Simulation summary

cyclo[C(CH3)(O)CHCHCHCH](ads) → CH3C(O)CHCHCHCH(ads) on Pt(111)
functional: r2SCAN+rVV10//rev-vdW-DF2
remark: not checked against measurements
reaction energy (each species adsorbed separately): -0.32 eV

otherwise clean Ge(001)-2×1 with one P atom as the first atom's dimer partner, reaction Cl* + H* → HCl(g) (recombinative desorption) at neighbouring atoms of two dimers in one row (Ge-Cl and Ge-H), slab model with a 2.56 nm² lateral cell
functional: rev-vdW-DF2//r2SCAN+rVV10
remark: not checked against measurements
reaction energy (to the separated products): 1.71 eV
reaction energy (to the adsorbed products, before desorption): 1.38 eV
desorption energy of the gaseous product: 0.33 eV

bond scission of adsorbed Ni(C2H5)Cl that gives NiCl* and C2H5* on the Al-terminated (100) surface of NiAl
functional: RPBE//rev-vdW-DF2
remark: this method puts whole depositions too far uphill
reaction energy (each species adsorbed separately): -0.31 eV

the reaction H2O* → OH* + H* on Mo(321) precovered with 1.2 C6H6 per nm², 1.67 nm² cell
functional: r2SCAN+rVV10//rev-vdW-DF2
remark: not checked against measurements
reaction energy (each species adsorbed separately): -1.87 eV